compound, space group, theory, remark, result
"GaN/Ga0.875In0.125N, coherently strained to (10−10)-oriented GaN", -, HSE06+SOC, -, electron barrier from the first layer into the second -0.308 eV; calculated first layer's gap 3.22 eV; calculated second layer's gap 2.77 eV
"PbTiO3/LaSc0.75Al0.25O3, coherently strained to (001)-oriented LaSc0.75Al0.25O3", -, a dielectric-dependent hybrid+SOC, -, hole barrier from the first layer into the second 1.11 eV; calculated first layer's gap 2.37 eV; calculated second layer's gap 6.28 eV
film of cubic LiCl (100) on tetragonal PtS (101), -, r²SCAN+rVV10 with HSE06 band edges, -, valence offset (film less substrate) -2.83 eV; conduction offset (film less substrate) 3.50 eV
P4/nmm WO3(001) on Fm-3m Cs2TeBr6(100), -, r²SCAN+rVV10 with HSE06 band edges, -, valence offset (film less substrate) -2.16 eV; conduction offset (film less substrate) -2.93 eV
Be3V2Si, No. 166, DFT-r2SCAN, -, density 4.28 g/cm³; energy above competing phases 6 meV/atom; cohesive energy 4.69 eV/atom; states at Fermi level 0.10 per eV per atom
Fm-3m ScB12(100) on Cmc21 K2Se3(010), -, r²SCAN+rVV10 with HSE06 band edges, this method failed a lab check: a barrier's change between two metals on one substrate, electron barrier 0.121 eV; hole barrier 1.36 eV
P63/mmc PtSn(10-10) on Fm-3m CaO(100), -, r²SCAN+rVV10, -, shortest distance across 2.22 Å; interface dipole 2.37 eV
Fm-3m YB12(110) on Fm-3m PbS(110), -, r²SCAN+rVV10 with HSE06 band edges, this method failed a lab check: a barrier's change between two metals on one substrate, hole barrier 0.713 eV
"Ga0.1875In0.8125As/Ga0.5In0.5As, coherently strained to (001)-oriented InP", -, HSE06+SOC, -, electron barrier from the first layer into the second 0.143 eV; hole barrier from the first layer into the second 0.0871 eV; calculated first layer's gap 0.421 eV; calculated second layer's gap 0.652 eV
film of rock-salt MgO (100) on tetragonal AgIn5Se8 (001), -, r²SCAN+rVV10, -, work of separation 0.430 J/m²; shortest distance across 2.38 Å; interface dipole -0.321 eV
TiN/ZnS (001), -, DFT-r2SCAN, -, interface energy 1.26 J/m²
CaCu5-type ThIr5 (11-21) contact to cubic BAs (110), -, r²SCAN+rVV10 with HSE06 band edges, this method failed a lab check: a barrier's change between two metals on one substrate, electron barrier 1.16 eV; hole barrier 0.598 eV